Compound & Case & Method & Remark & BE(Al 2p3/2) relative to the Fermi edge with single-line experimental calibration [eV] \\
\hline
clean CoSi2(111) with the surface stacking sequence Si/Co/Si & Al atom (bonded to 3 N, and to Co of the surface) of intact adsorbed Al(NMe2)3, at a coverage of 0.91/nm² & RPBE ΔSCF on r2SCAN+rVV10 geometries & its lab check passed, but had no case like this; its calibration, in a metal, may not carry over & 73.25 \\